Calculated properties

Formula & Symmetry & System & Method & Vacuum work function [eV] \\
\hline
Ti8Nb & I4/mmm & (001) surface, 8.0 Å film & HSE06 hybrid DFT & 3.87 \\
Ta$_{9}$Nb$_{2}$ intermetallic & C2/m, monoclinic & (110) surface, t$_{film}$ = 8.9 Å & DFT-LDA & 4.34 \\
VTa2NbC4 & R-3m & (11-20) surface, 7.7 Å film & r2SCAN meta-GGA & 3.88 \\
Ca$_{2}$LaRh intermetallic & Cmcm, orthorhombic & (110) surface, t$_{film}$ = 7.5 Å & HSE06 hybrid DFT & 2.80 \\
NbAu$_{2}$Ag intermetallic & R3m, rhombohedral & (11$\bar{2}$0) surface, t$_{film}$ = 4.4 Å & r2SCAN meta-GGA & 4.50 \\
Ta2AuAl & P4/mmm & (110) surface, 8.1 Å film & HSE06 hybrid DFT & 4.03 \\
Sc$_{5}$GeTe$_{4}$ & I4/m, tetragonal & (100) surface, t$_{film}$ = 9.1 Å & r2SCAN meta-GGA & 3.26 \\
HfPo & Fm$\bar{3}$m, cubic & (001) surface, t$_{film}$ = 8.9 Å & DFT (PBEsol) & 3.55 \\
MgZr6Bi2 & P-62m & (10-10) surface, 13.5 Å film & r2SCAN meta-GGA & 3.49 \\
Ba$_{3}$Sr$_{2}$In$_{4}$ intermetallic & P$\bar{3}$m1, trigonal & (10$\bar{1}$1) surface, t$_{film}$ = 9.2 Å & HSE06 hybrid DFT & 2.71 \\
KNa$_{2}$P (potassium sodium phosphide) & - & (110)-oriented slab, ~8 Å thick, indexed on the ordered crystal's axes, outermost Na replaced by Ag & HSE12 & 3.30 \\
W2Co & I4/mcm & (101) surface, 5.5 Å film & r2SCAN meta-GGA & 4.71 \\